1. hexagonal AlPtSc (P63/mmc): r²SCAN enthalpy of formation -1.2 eV per atom
2. orthorhombic V3SiC (Cmcm): r²SCAN enthalpy of formation -0.6 eV per atom
3. monoclinic AsS2 (P21): r²SCAN+rVV10 enthalpy of formation -0.1 eV per atom
4. orthorhombic Pd2TmSi (Pnma): r²SCAN enthalpy of formation -1.0 eV per atom
5. tetragonal Mg4TeSe2S (P-4m2): r²SCAN enthalpy of formation -1.4 eV per atom
6. monoclinic LuYO4 (Cm): r²SCAN enthalpy of formation -3.2 eV per atom
7. rhombohedral GeSi7 (R-3m): r²SCAN enthalpy of formation 0.0 eV per atom
8. trigonal MnSb2O6 (P-31m): r²SCAN enthalpy of formation -1.6 eV per atom
9. Ca2LaAgF8 (I4/mmm): r²SCAN+rVV10 enthalpy of formation -3.8 eV per atom
10. orthorhombic Ru3Sr4O12 (Pmn21): r²SCAN enthalpy of formation -2.0 eV per atom
11. MnVO4 (Cmcm): r²SCAN+U+rVV10 enthalpy of formation -2.2 eV per atom
12. monoclinic WO3 (P21/c): r²SCAN enthalpy of formation -2.3 eV per atom; vs experiment: WO3 (monoclinic, P21/c): formation enthalpy = -2.184 eV/atom (298 K)
13. tetragonal S4N4 (I-42m): r²SCAN enthalpy of formation 0.6 eV per atom; vs experiment: S4N4 (monoclinic, P21/c): formation enthalpy = 460 kJ/mol (298 K)
14. monoclinic La5O2NS4 (P21/m): HSE06+D3 enthalpy of formation -2.6 eV per atom
15. Mn8Ge (I4/mmm): GGA-PBEsol enthalpy of formation 0.0 eV per atom
16. dysprosium gallium garnet (Ga5Dy3O12): HSE enthalpy of formation -2.7 eV per atom
17. triclinic MgCu3As4O14 (P1): r²SCAN+U enthalpy of formation -1.4 eV per atom
18. RbAu4Sb4 (P42/nmc): r²SCAN+rVV10 enthalpy of formation -0.1 eV per atom
19. monoclinic HfSe2S (P21/m): r²SCAN+rVV10 enthalpy of formation -1.3 eV per atom
20. monoclinic GaInTe3 (Cc): r²SCAN enthalpy of formation -0.4 eV per atom
21. orthorhombic Sn7Ni2Ca3 (Cmmm): r²SCAN+rVV10 enthalpy of formation -0.5 eV per atom
22. tetragonal Ga2CuAsS2 (I-4m2): HSE enthalpy of formation -0.6 eV per atom
23. tetragonal Ga16Co3Gd4 (P4/mmm): r²SCAN enthalpy of formation -0.5 eV per atom
24. cubic Mg4ScLi3 (Im-3m): r²SCAN enthalpy of formation 0.0 eV per atom